| crystal | space group | case | functional | remark | result |
|---|---|---|---|---|---|
| MoO3 | - | two-dimensional crystal, +1.2% in-plane biaxial strain | DFT-PBEsol | - | calculated lowest direct band-gap energy E_dir 2.729 eV |
| monoclinic In6P4SbAs | C2 | under +1.8% shear between [100] and [010] | DFT-PBE | - | mean nearest-neighbor separation 2.615 angstrom; smallest first-neighbour distance of phosphorus 2.583 angstrom; distance from phosphorus to the furthest atom in its first coordination sphere 2.624 angstrom |
| monoclinic GeBiSbTe4 | P2/m | biaxially strained by +2% in the (100) plane | DFT-PBE | - | unit-cell parameter a 7.361 angstrom; lattice constant b 4.434 angstrom; cell parameter along the c axis 13.93 angstrom; mass density 6.817 g/cm³; mean nearest-neighbor separation 2.983 angstrom; smallest first-neighbour distance of tellurium 2.924 angstrom |
| alpha-Ti | P63/mmc | - | DFT-PBE | without LO-TO splitting | highest-frequency Γ mode without LO–TO splitting 180 1/cm |
| BaSr2Ti3O9 | P4/mmm | +3% uniaxial strain along [110] | DFT (LDA) | - | CBM effective mass 0.53 m₀ |
| rhombohedral SnHgCO | R3m | under +1.8% shear between [1-100] and [0001] | DFT-PBE | - | E_strain 0.597 meV atom⁻¹; τ 0.586 GPa |
| rhombohedral ordered InSe0.5S0.5 | R3m | - | PBE+D3(BJ) | without LO-TO splitting | highest-frequency Γ mode without LO–TO splitting 264 1/cm |
| tetragonal LaLiCs2Cl6 | P4/mmm | P4/mmm configuration, 33% heteroatomic pairs | PBE+D3(BJ) | doubtful: it includes the strain energy of another functional's geometry | E − E(Fm-3m ordering) 80.53 meV atom⁻¹ |
| cubic NbCrPbSrO6 | F-43m | - | DFT-PBEsol | - | E_f -2.39 eV atom⁻¹ |
| hexagonal VReS4 | P-6m2 | - | PBE+D3(BJ) | - | mass density 6.252 g/cm³; mean nearest-neighbor separation 2.362 angstrom; unit-cell parameter a 3.132 angstrom; cell parameter along the c axis 11.42 angstrom; average of the 6 shortest interatomic distances from the Re site 2.394 angstrom |
| trigonal ordered CdS0.5Se0.5 | P3m1 | - | PBE+D3 | - | E_f -0.68 eV atom⁻¹ |
| tetragonal InSc2Y2N5 | I4/mmm | biaxially strained by -2.4% in the (001) plane | DFT-PBEsol | doubtful: the gap is so narrow that the bands may be crossed or inverted | calculated bandgap energy 0.08 eV |
| VNbO4 | I-4m2 | - | DFT-PBE | doubtful: it includes the strain energy of another functional's geometry | E_f -2.47 eV atom⁻¹ |
| monoclinic TaSi3C2Ge2 | Pm | - | DFT-r2SCAN | - | N(E) within ~0.2 eV of EF 0.155 states/eV per atom |
| orthorhombic InLiO2 | Cmmm | - | DFT-PBEsol | - | E_f -1.72 eV atom⁻¹ |
| tetragonal BiAgGe2P4 | I-4 | biaxially strained by -1% in the (001) plane | PBEsol+D3(BJ) | - | N(E) within ~0.2 eV of EF 0.156 states/eV per atom |
| orthorhombic ordered In0.6Al0.4Sb | Imm2 | - | DFT-r2SCAN | - | V/N 32.7 Å^3/atom |
| hexagonal Al4AsPS3 | P-6m2 | - | DFT-r2SCAN | - | V/N 19.4 Å^3/atom |
| trigonal Ga2Co6Mn3Ge | P-3m1 | uniaxial strain ∥ [11-20]: -4.5%, transverse dimensions constant | DFT-PBE | - | mean nearest-neighbor separation 2.395 angstrom; smallest first-neighbour distance of germanium 2.392 angstrom; distance from germanium to the furthest atom in its first coordination sphere 2.473 angstrom |
| tetragonal In3Mg | I4/mmm | - | SevenNet-l3i5 (machine-learned potential) | - | energy relative to the P4/mmm phase 8.52 meV atom⁻¹ |
| InGa2AlO6 | R3 | -0.5% biaxial strain in the (0001) plane | WC | doubtful | hole effective mass mh* harmonically averaged over directions 1.477 m₀ |
| SnSi11 | R3 | - | SevenNet-l3i5 (machine-learned potential) | - | V/N 21.5 Å^3/atom |
| tetragonal GaMoAs | I4mm | biaxially strained by +0.8% in the (110) plane | DFT (LDA) | - | N(E) within ~0.2 eV of EF 0.239 states/eV per atom; mean magnitude of the group velocity on the Fermi surface 3.645 10⁵ m/s; E_strain 2.474 meV atom⁻¹; mean in-plane stress σ∥ (positive = tensile) 3.224 GPa |
| BAs | - | two-dimensional crystal | PBEsol+D3(BJ) | - | lowest optical phonon frequency at Γ (imaginary shown as negative) 191.6 1/cm |